DFT results

Q: What does rev-vdW-DF2 give for the step in which adsorbed CoCl<sub>2</sub> and adsorbed Al react to give adsorbed AlCl and adsorbed CoCl on Co(0001) (remark: the saddle has no imaginary mode on a rigid slab; the saddle is only one stage's, and another may be higher; DFT didn't follow the whole path)?
A: The TS Co···Cl distance (bond cleavage) is 2.20 angstrom, the Cl-Al bond length in the transition state (forming bond) is 2.90 angstrom, the Q<sub>ads</sub>^TS (Bader, net) is 0.30 e and the ZPE correction to E<sub>a</sub>,fwd is -0.01 eV.

Task: estimate the rev-vdW-DF2 result for CoCl<sub>2</sub>(ads) → CoCl(ads) + Cl(ads) on CoSi(100) with mixed Co/Si termination.
Answer: TS Co···Cl distance (bond cleavage) 3.15 angstrom, imaginary frequency of the transition state (magnitude, rigid slab) 103 cm⁻¹, Q<sub>ads</sub>^TS (Bader, net) -1.08 e and ZPE correction to E<sub>a</sub>,fwd -0.02 eV

Task: estimate the rev-vdW-DF2 result for the step in which adsorbed Al(CH<sub>3</sub>)<sub>2</sub> and adsorbed CoCl<sub>2</sub> react to give adsorbed Al(CH<sub>3</sub>)<sub>2</sub>Cl and adsorbed CoCl on Al/Co-terminated CoAl(110) (remark: the saddle has no imaginary mode on a rigid slab; close to its periodic image, so may depend on the cell's size; a lower path, on which other bonds change too, may exist; the barrier may be too low, as DFT didn't follow the whole path).
Answer: TS Co···Cl distance (bond cleavage) 3.01 angstrom, Al-Cl bond length in the transition state (forming bond) 2.41 angstrom, Q<sub>ads</sub>^TS (Bader, net) -0.84 e and ZPE correction to E<sub>a</sub>,fwd 0.01 eV